DFT results

TlTcO<sub>4</sub> (space group P2<sub>1</sub>/c, #14) by DFT-HSE06 → calculated bandgap energy 3.2 eV